{"compound": "Mo", "space_group": "Im-3m", "system": "(210) surface, 15.5 Å slab, relaxed in the 1×1 cell, cut between atomic planes 0.70 Å apart, for the Mo atom 1.86 Å below the outermost atom", "method": "r²SCAN", "remark": "r2SCAN probably overstates the clean faces' magnetism", "outward displacement from the bulk site [Å]": 0.05, "lateral displacement from the bulk site [Å]": 0.01, "Bader charge [e]": 0.04, "shortest Mo-Mo distance [Å]": 2.574}
{"compound": "fluorinated m-HfO2(-111) with 18.3 F/nm²", "system": "reaction Hf(acac)2* + 2 F* → Hf vacancy + HfF2(acac)2(g) at a top Hf atom (originally bonded to 6 F; already out on the surface, 6.3 Å from its lattice site), in a rebuilt form of the surface, 1.31 nm² cell", "method": "r²SCAN+rVV10", "remark": "not checked against measurements; the surface has many rebuilt forms, and lower ones may exist; the surface is metastable, as it has a lower form", "desorption energy of the etch product [eV]": 3.85}
{"compound": "SnS-structured monolayer SnSe", "system": "in a form that is relaxed from a start with the two planes slid opposite ways, and the metals close together between the chalcogens, on the polar form's lattice", "method": "GGA-PBEsol", "remark": "not checked against measurements; it has no polar well", "energy relative to the polar form [meV per 4-atom cell]": 325.55}
{"compound": "iridium interstitial in amorphous Zr2Al2O7", "system": "charge +1, mean over cells", "method": "HSE06 on r²SCAN geometries", "remark": "not checked against measurements; a learned potential made the glass; a lower path may be missing", "barrier to migrate 10 Å from its lowest site [eV]": 3.92}
{"compound": "amorphous SiO2 with 4.1 OH per nm²", "system": "band of the symmetric C-H stretch of CH2 bonded to two C (one mode per cell) at the reacting site before the step O-H* + O-Ru(EtCp)* → (O)2Ru* + EtCpH (earlier: Ru(EtCp)(dmpd) binds at O-H and loses dmpd as Hdmpd; dmpd = 2,4-dimethylpentadienyl), 1.5 nm² cell", "method": "rev-vdW-DF2", "remark": "not checked against measurements; one small patch, and a learned potential made the glass", "infrared intensity (per cell, field normal to the surface) [km/mol]": 4.9}
{"compound": "a-InGaO (In:Ga = 1:2)", "system": "In atom (with a share of the trapped electrons; neighbours O at 2.13, 2.16, 2.16 and 2.17 Å; nearest metal In at 3.06 Å; 2.77 Å from the defect) at interstitial H (charge -1; as a hydroxyl; nearest metals Ga at 2.4 Å, In at 2.8 Å, Ga at 2.9 Å, Ga at 3.1 Å and Ga at 3.4 Å)", "method": "r²SCAN", "remark": "not checked against measurements; a learned potential made the glass; metals trap two of the electrons, and in HSE06 such forms are almost never as stable as charge +1; without the cell's charged background, about 0.2 eV higher per unit of positive charge; with the core hole its sign may differ", "initial-state In 1s binding-energy shift (relative to its element's mean in the defect-free film) [eV]": 0.47, "initial-state In 1s binding-energy shift (relative to the same atom without the defect) [eV]": 0.34}
{"compound": "antipolar orthorhombic (Pbca) HfO2 with Sc on 12.5% of the cation sites and Mo on 6.25% of the cation sites", "system": "stress-free, one quasi-random Hf26Sc4Mo2O64 cell", "method": "LDA", "remark": "not checked against measurements", "shortest edge of the pseudocubic cell [Å]": 4.933, "middle edge of the pseudocubic cell [Å]": 4.988, "longest edge of the pseudocubic cell [Å]": 5.162}
{"compound": "amorphous Ga-Zn oxide (Ga:Zn = 1:5)", "system": "Zn atom (neighbours O at 2.00 and 2.08 Å; H at 1.72 Å; nearest metal Zn at 2.65 Å; 1.62 Å from the defect) at an O vacancy holding one H (charge -1; as H on metal; the missing O was bonded to 4 Zn; nearest metals Zn at 1.6 Å, Zn at 1.8 Å, Zn at 1.8 Å, Zn at 2.5 Å and Zn at 3.4 Å)", "method": "LAK on r²SCAN geometries", "remark": "such values missed their lab check; a learned potential made the glass; metals trap two of the electrons, and in HSE06 such forms are almost never as stable as charge +1", "quadrupole coupling C_Q of ⁶⁷Zn [MHz]": -13.2, "field-gradient asymmetry η": 0.62}